## monoclinic C12H12MnN10O2S2 [P21/c, monoclinic]
r²SCAN+rVV10 results
mean Bader charge (Mn): 1.58 e
mean Bader charge (C): 0.71 e
mean Bader charge (O): -1.26 e
mean Bader charge (N): -1.15 e
mean Bader charge (H): 0.30 e
mean Bader charge (S): 0.16 e

## hexagonal yttrium phosphide (Y7P3) [P63mc, hexagonal]
r²SCAN+rVV10 results
magnetic moment: 0.11 μB/atom